Calculated properties

According to DFT-PBEsol, ZrNbN2 (P4/mmm) (+1% biaxial strain in the (001) plane) has a strain normal to the (001) plane of -0.475 %.